Calculated properties

Na2PbCdCl6 (R3), neutral Pb-on-Na antisite (site 2 of 2), 30-atom cell by DFT (PBEsol) → theoretical widest gap near the Fermi level 3.058 eV, theoretical gap between filled and empty levels 0.000 eV
tetragonal Ac1 I1 O2 Sr1 (I4mm), Cl on the I site (Cl_I), 20% Cl substitution by HSE06 hybrid DFT → theoretical widest gap near the Fermi level 4.308 eV, theoretical gap between filled and empty levels 4.308 eV